Simulation summary

crystal	system	theory	remark	initial-state ΔBE(Ga 1s) vs. the Ga mean in the defect-free film [eV]	initial-state Ga 1s core-level binding energy shift relative to the same atom in the defect-free structure [eV]
amorphous Ga-Zn mixed oxide with a molar Ga-to-Zn ratio of 2:1	Ga atom (bonded to 4 O; 3.32 Å from the defect) at an O vacancy holding one H (charge +1; as H on metal; the missing O was bonded to 3 Ga; nearest metals Ga at 1.6 Å, Ga at 2.7 Å, Ga at 3.2 Å, Ga at 3.4 Å and Zn at 3.4 Å)	r2SCAN	not checked against measurements; a learned potential made the glass; without the cell's charged background, about 0.2 eV higher per unit of positive charge; with the core hole its sign may differ	0.13	0.03
amorphous In-Ga mixed oxide with a molar In-to-Ga ratio of 1:2	Ga atom (bonded to 4 O; to 5 O without the defect; 2.22 Å from the defect) at an O vacancy holding one H (charge +1; as H on metal; the missing O was bonded to 1 In and 3 Ga; nearest metals Ga at 1.9 Å, Ga at 1.9 Å, Ga at 2.2 Å, In at 2.3 Å and Ga at 3.4 Å)	r2SCAN	not checked against measurements; a learned potential made the glass; without the cell's charged background, about 0.2 eV higher per unit of positive charge; with the core hole its sign may differ	0.27	0.32
amorphous In-Ga oxide (In:Ga = 1:5)	Ga atom (bonded to 5 O; 3.50 Å from the defect) at interstitial H (charge -1; as H on metal; nearest metals Ga at 1.5 Å, Ga at 3.0 Å, Ga at 3.0 Å, Ga at 3.2 Å and Ga at 3.3 Å)	r2SCAN	not checked against measurements; a learned potential made the glass; usually not the lowest form at this charge; without the cell's charged background, about 0.2 eV higher per unit of positive charge; with the core hole its sign may differ	-0.02	-0.12
amorphous In-Ga-Zn-O (In:Ga:Zn = 1:4:1)	Ga atom (bonded to 5 O; to 4 O without the defect; 2.66 Å from the defect) at interstitial H (charge -1; as a hydroxyl; nearest metals Ga at 2.5 Å, Ga at 2.7 Å, In at 2.7 Å, In at 2.7 Å and Zn at 2.8 Å)	r2SCAN	not checked against measurements; a learned potential made the glass; metals trap two of the electrons, and in HSE06 such forms are almost never as stable as charge +1; includes a lasting rearrangement of the glass; without the cell's charged background, about 0.2 eV higher per unit of positive charge; with the core hole its sign may differ	-0.14	-0.31
amorphous Ga-Zn mixed oxide with a molar Ga-to-Zn ratio of 5:1	Ga atom (bonded to 5 O; to 4 O without the defect; 2.33 Å from the defect) at an O vacancy holding one H (charge +1; as H on metal; the missing O was bonded to 3 Ga; nearest metals Ga at 1.6 Å, Ga at 1.9 Å, Ga at 2.3 Å, Ga at 3.2 Å and Ga at 3.6 Å)	r2SCAN	not checked against measurements; a learned potential made the glass; includes a lasting rearrangement of the glass; without the cell's charged background, about 0.2 eV higher per unit of positive charge; with the core hole its sign may differ	0.04	0.17
amorphous Ga-Zn oxide (Ga:Zn = 1:1)	Ga atom (bonded to 5 O; to 4 O without the defect; 3.92 Å from the defect) at an O vacancy (charge +2; the missing O was bonded to 2 Ga and 2 Zn; nearest metals Ga at 1.9 Å, Zn at 2.2 Å, Zn at 2.3 Å, Ga at 3.3 Å and Zn at 3.6 Å)	r2SCAN	not checked against measurements; a learned potential made the glass; includes a lasting rearrangement of the glass; without the cell's charged background, about 0.2 eV higher per unit of positive charge; with the core hole its sign may differ	0.70	0.29